Within DFT-r2SCAN, the Mg8Pd2Zn(100) surface in C2/m (terminated by half a plane of Zn, with Mg beneath) is found to have an outer atoms move out from slab middle (Zn) of -0.35 Å. A lithium dopant on a strontium site (LiSr) in SrGa2Ge2O8 in P21/c was studied in DD-RSH-CAM, where its transition level above valence band (0/-1) equals 2.80 eV and its transition level below conduction band (0/-1) equals 4.81 eV. Within r²SCAN with HSE06 band edges, an antimony dopant on a tellurium site (SbTe) in Na4MgTeO6 in C2 (in the growth that favours it most) (remark: further charges may be stable) is found to have a formation energy with Fermi level at valence band top (charge +1) of 0.69 eV, a formation energy with Fermi level at valence band top (charge 0) of 0.62 eV and a formation energy with Fermi level at valence band top (charge -1) of 2.62 eV. Within DFT-r2SCAN, the (100) surface of Ca2PO3N in Pnma (ending in CaN over half a plane of O, P and Ca) is found to have a filled surface states above valence top of 0.74 eV, an empty surface states below conduction bottom of 1.01 eV and a tensile surface stress averaged over directions of 1.2 N/m. As vacancy in Ba2SrAs4 in Fdd2 (site 16b at 0.09 0.33 1.0) was studied in DD-RSH-CAM (remark: further charges may be stable), where its transition level above valence band (+1/0) equals 1.23 eV and its transition level below conduction band (+1/0) equals 0.02 eV. F on O's site in beta-AgVO3 in Cm (site 2a at 0.29 0 0.62) was studied in r²SCAN with HSE06 band edges (remark: further charges may be stable), where its emission width at 300 K (hole capture at charge 0) equals 0.51 eV. the Ca2FeNi3Ge4(101) surface in P-4m2 (terminated by half a plane of Ca, with NiGe beneath) was studied in DFT-r2SCAN, where its work function equals 3.24 eV. the trirutile-type nickel tantalate(001) surface (terminated by half a plane of NiO2, with TaO2 beneath) was studied in r²SCAN+U, where its empty surface states below conduction bottom equals 0.30 eV and its tensile surface stress averaged over directions equals -0.1 N/m. Within r²SCAN+rVV10, the (10-1) surface of C8H16FeN4Na2O4S2 in P21/c (ending in 2 H (out of 3 H) over CH, half a plane of H6O4N2, S, CN, C2H, 3 H, Na2Fe, H (out of 3 H) and CH) is found to have a calculated gap at face of 3.05 eV. the CsSnSe3(010) surface in P-1 (Cs-terminated, with Se beneath, from the bulk band edges) was studied in DFT-HSE06, where its electron affinity equals 3.13 eV. Within r²SCAN+U+rVV10, CoCrCl6 in C2 is found to have a nearest neighbours (Co–Cl) of 2.26 Å and a nearest neighbours (Cr–Cl) of 2.34 Å. the Sc6CN2(20-1) surface in C2/m (terminated by 3 Sc, with CN2 beneath) was studied in DFT-r2SCAN, where its outer atoms move out from slab middle (Sc) equals 0.01 Å. A configurationally random alloy of Ca0.267Sc0.733Ge in Cmcm was studied in DFT-r2SCAN, where its mixing energy equals 58.7 meV/atom, its interaction parameter equals 0.601 eV per shared site, its density equals 4.75 g/cm³ and its volume above Vegard's law equals -0.6 %. the NaPb2IO6(10-1) surface in P21/c (O-terminated, with O and O beneath) was studied in DFT-r2SCAN, where its surface energy equals 0.51 J/m². The (102) surface of In2Sn3S7 in P21/m (ending in S over S and InSnS2, from the bulk band edges) was studied in DFT-r2SCAN, where its ionization potential equals 5.30 eV. Within DFT-r2SCAN, Va_Si-mediated S_Si diffusion in silicon carbide (SiC) (3C, q = 0, unpaired electrons: 2) (remark: this method missed its lab check) is found to have a migration barrier (in all three dimensions) of 4.61 eV. Boron hopping between interstitial positions in germanium dioxide (GeO2) in P42/mnm (rutile, q = +3) was studied in DFT-r2SCAN, where its migration barrier (along [0 0 1]) equals 1.00 eV and its upper bound on the migration barrier (in all three dimensions) equals 2.57 eV. ZrGeSeS3 in Cmc21 was studied in DFT-HSE06, where its calculated layer band gap equals 1.59 eV. Within r²SCAN+rVV10, the Ba2CaTe3(10-10) surface in P-3m1 (BaTe-terminated, with CaTe beneath, from the bulk band edges) is found to have an electron affinity of 3.23 eV. Within r²SCAN+rVV10, the Sr5YSe6(010) surface in C2/m (terminated by 2 Sr, with 2 Se beneath) is found to have a work function of 2.26 eV. The carbon-gallium pair (CO–GaSi) in α-quartz silica was studied in DFT-HSE06 (remark: C_O–Ga_Si(-3) may not be converged; C_O–Ga_Si can rearrange into a lower defect), where its transition level above valence band (-2/-3) equals 6.39 eV and its transition level below conduction band (-2/-3) equals 1.40 eV. Within DFT-r2SCAN, the MgGa2SnN4(110) surface in I-42m (MgSnN2-terminated, with Ga2N2 beneath, from the bulk band edges) is found to have an electron affinity of 3.51 eV. Within r²SCAN+rVV10, InCrTe4 in C2/m is found to have a layer net moment of 2.45 μB per formula unit, a layer thickness between outermost nuclei of 3.65 Å, a layer spacing in the crystal of 5.64 Å and a shortest contact between layers of 3.30 Å. the GeMoO4(101) surface in I41md (Ge-terminated, with O beneath) was studied in DFT-r2SCAN, where its work function equals 4.51 eV. Within r²SCAN with HSE06 band edges, a lanthanum dopant on a calcium site (LaCa) in tricalcium tungstate (Ca3WO6) in P21/c (site 4e at 0.23 0.06 0.74, in the growth that favours it most) (remark: further charges may be stable) is found to have a formation energy with Fermi level in mid gap of -1.31 eV. A neutral vacant nickel site (VNi) in Ni7Ge in Fm-3m (site 24d at 0 0.25 0.25, Ni-rich) was studied in DFT-r2SCAN, where its defect formation energy equals 1.30 eV. Within DFT-r2SCAN, the Ba2RhO4(001) surface in I4/mmm (O-terminated, with Ba beneath) is found to have a tensile surface stress averaged over directions of 1.2 N/m. Within DFT-HSE06, the Ba7SrTi8O24(110) surface in I4mm (terminated by half a plane of O, with Ba3SrTi4O4 beneath, from the bulk band edges) is found to have an electron affinity of 3.63 eV. Gallium on the zinc site (GaZn) in AgZn2GaO4 in I-42m was studied in r²SCAN with HSE06 band edges (remark: further charges may be stable), where its transition level above valence band (+1/0) equals 1.62 eV and its transition level below conduction band (+1/0) equals 0.03 eV. Within r²SCAN with HSE06 band edges, Al on Ga's site in GaAlO3 in R32 (in the growth that favours it most) (remark: Its formation energy is below zero at every Fermi level, so either the crystal takes up this defect in bulk, or a competing phase that would limit it isn't listed) is found to have a formation energy with Fermi level in mid gap of -0.14 eV. Within DFT-r2SCAN, the (10-2) surface of PrAl3(BO3)4 in C2/c (ending in O (out of 3 O) over half a plane of B4O6, 2 O (out of 3 O) and PrAl3) (remark: 4f levels left out) is found to have a filled surface states above valence top of 1.41 eV, an empty surface states below conduction bottom of 0.29 eV and a tensile surface stress averaged over directions of 0.1 N/m. Within DFT-HSE06, the silicon-zirconium pair (SiLa–ZrLa) in hexagonal lanthanum oxide (remark: the host may rearrange around Si_La–Zr_La(0)) is found to have a net spin moment (charge 0) of 0 μB.